A beryllium substitutional on indium in bixbyite diindium trioxide (space group Ia3̄, #206) (charge +1, spin 1, on the In site with 6 O at a mean 2.19 Å, about C1 symmetry, nucleus: In with 6 O at 2.11 to 2.25 Å, 2.25 Å from the atom with the most spin) was studied in DD-PBE0 on HSE06 geometries (remark: a lower, rearranged state exists; the isotropic part lacks core polarization), where its isotropic ¹¹⁵In hyperfine coupling a equals -30.7 MHz and its axial ¹¹⁵In hyperfine coupling b (A∥ = a + 2b) equals -1.10 MHz.